compound	symmetry	case	method	directionally averaged hole effective mass (harmonic mean) [m_e]	elastic strain energy [meV per atom]	uniaxial stress σ (positive in tension) [GPa]
ordered YTa0.5Nb0.5O4	P2	+3% uniaxial strain along [010], other dimensions held	PBE	2.165	4.437	3.843